{"compound": "a-In-Ga-O (cation ratio In:Ga = 3:1)", "system": "In atom (bonded to 5 O; 3.11 Å from the defect) at an O vacancy (charge +2; the missing O was bonded to 3 In and 1 Ga; nearest metals Ga at 2.0 Å, In at 2.3 Å, In at 2.7 Å, In at 2.8 Å and In at 3.1 Å)", "method": "LAK on r²SCAN geometries", "remark": "such values missed their lab check, which had only other elements; a learned potential made the glass", "nuclear quadrupole interaction constant C_Q(¹¹⁵In) [MHz]": 259}
{"compound": "In2O3 (amorphous)", "system": "In atom (bonded to 6 O at 2.05 to 2.25 Å), quenched structure 7, no defects", "method": "HSE06 on r²SCAN geometries", "remark": "such values missed their lab check, which had only other elements; a learned potential made the glass", "nuclear quadrupole interaction constant C_Q(¹¹⁵In) [MHz]": 153}
{"compound": "a-In-Ga-O (cation ratio In:Ga = 2:1)", "system": "In atom (bonded to 4 O and 1 H; to 5 O without the defect; 1.95 Å from the defect) at an O vacancy holding one H (charge +1; as H on metal; the missing O was bonded to 2 In and 1 Ga; nearest metals Ga at 2.0 Å, In at 2.1 Å, In at 2.2 Å, In at 3.4 Å and In at 3.6 Å)", "method": "HSE06 on r²SCAN geometries", "remark": "such values missed their lab check, which had only other elements; a learned potential made the glass; includes a lasting rearrangement of the glass", "nuclear quadrupole interaction constant C_Q(¹¹⁵In) [MHz]": -144}
{"compound": "a-In-Zn-O (cation ratio In:Zn = 2:1)", "system": "In atom (bonded to 6 O; 2.68 Å from the defect) at interstitial H (charge +1; as a hydroxyl; nearest metals Zn at 2.3 Å, In at 2.6 Å, In at 2.7 Å, In at 2.7 Å and In at 2.8 Å)", "method": "LAK on r²SCAN geometries", "remark": "such values missed their lab check, which had only other elements; a learned potential made the glass; the structure isn't a minimum in HSE06", "nuclear quadrupole interaction constant C_Q(¹¹⁵In) [MHz]": -154}
{"compound": "amorphous In-Zn oxide (In:Zn = 5:1)", "system": "In atom (bonded to 5 O and 1 H; to 6 O without the defect; 1.99 Å from the defect) at interstitial H (charge -1; as H on metal; nearest metals In at 1.9 Å, In at 2.0 Å, In at 2.9 Å, In at 3.1 Å and In at 3.3 Å)", "method": "LAK on r²SCAN geometries", "remark": "such values missed their lab check, which had only other elements; a learned potential made the glass; usually not the lowest form at this charge; includes a lasting rearrangement of the glass", "nuclear quadrupole interaction constant C_Q(¹¹⁵In) [MHz]": -160}
{"compound": "a-InGaZnO (In:Ga:Zn = 10:1:1)", "system": "In atom (bonded to 5 O; 3.78 Å from the defect) at an O vacancy with one H 2.1 Å away (charge -1; as H on metal; the missing O was bonded to 3 In and 1 Zn; the metals nearest to the vacant site are In at 1.6 Å, In at 1.8 Å, Zn at 2.4 Å, In at 2.8 Å and In at 3.5 Å)", "method": "LAK on r²SCAN geometries", "remark": "such values missed their lab check, which had only other elements; a learned potential made the glass; it may ionize in a larger cell; metals trap two of the electrons, and in HSE06 such forms are almost never as stable as charge +1", "nuclear quadrupole interaction constant C_Q(¹¹⁵In) [MHz]": 224}
{"compound": "a-InGaZnO (In:Ga:Zn = 1:2:1)", "system": "In atom (bonded to 5 O; 2.58 Å from the defect) at an O vacancy holding one H (charge +1; as H on metal; the missing O was bonded to 1 In and 2 Ga; nearest metals Ga at 1.7 Å, In at 2.7 Å, Ga at 2.9 Å, Ga at 3.0 Å and Zn at 3.1 Å)", "method": "r2SCAN meta-GGA", "remark": "such values missed their lab check, which had only other elements; a learned potential made the glass", "nuclear quadrupole interaction constant C_Q(¹¹⁵In) [MHz]": 314, "ηQ": 0.17}
{"compound": "a-InGaZnO (In:Ga:Zn = 3:1:1)", "system": "In atom (bonded to 5 O; 3.24 Å from the defect) at an O vacancy (charge +2; the missing O was bonded to 1 In, 1 Ga and 1 Zn; nearest metals In at 2.1 Å, Ga at 2.1 Å, Zn at 2.4 Å, In at 3.2 Å and Ga at 3.3 Å)", "method": "HSE06 on r²SCAN geometries", "remark": "such values missed their lab check, which had only other elements; a learned potential made the glass", "nuclear quadrupole interaction constant C_Q(¹¹⁵In) [MHz]": -152}